Calculated properties

1. MgY8S4 (I4/m), (101) surface, 7.3 Å film: r2SCAN (remark: doubtful: it includes the strain energy of another functional's geometry) γ_surf 1.18 J m-2
2. TiNbGe (I4/mmm), (001) surface, 14.2 Å film: HSE06 (remark: doubtful: it includes the strain energy of another functional's geometry) γ_surf 1.67 J m-2
3. Au4Cu5Zn (C2/m), (100) surface, 13.4 Å film: HSEsol (remark: doubtful: it includes the strain energy of another functional's geometry) γ_surf 1.39 J m-2
4. neptunium iodide NpI3 (P63/m), (0001)-oriented surface, t_film = 6.8 Å: optPBE-vdW (remark: not the ground state; doubtful: it includes the strain energy of another functional's geometry) γ_surf 0.30 J m-2
5. intermetallic La2IrPd (P21/m), (010)-oriented surface, t_film = 6.5 Å: N12 (remark: doubtful: it includes the strain energy of another functional's geometry) γ_surf 1.13 J m-2
6. In5P4Sb (Cm), (010)-oriented surface, t_film = 8.5 Å: HSE06 γ_surf 0.57 J m-2
7. yttrium scandium antimonide YSc2Sb3 (I4/mmm), (100)-oriented surface, t_film = 6.3 Å: PBEsol γ_surf 1.20 J m-2
8. AlBN2 (Pc), (010)-oriented surface, t_film = 5.6 Å: LDA (remark: doubtful: it includes the strain energy of another functional's geometry) γ_surf 2.72 J m-2
9. scandium iron silicide Sc2Fe3Si (P63/mmc), (10-10)-oriented surface, t_film = 4.2 Å: r2SCAN γ_surf 1.86 J m-2
10. intermetallic Sr2Zn6Ga3 (P-62m), (10-10)-oriented surface, t_film = 20.0 Å: BEEF-vdW (remark: doubtful: it includes the strain energy of another functional's geometry) γ_surf 0.70 J m-2
11. intermetallic SrHfPd2 (P4/mmm), (110)-oriented surface, t_film = 9.6 Å: optB88-vdW (remark: doubtful: it includes the strain energy of another functional's geometry) γ_surf 1.07 J m-2
12. strontium zinc arsenide SrZn2As2 (I4/mmm), (101)-oriented surface, t_film = 11.5 Å: r2SCAN γ_surf 0.59 J m-2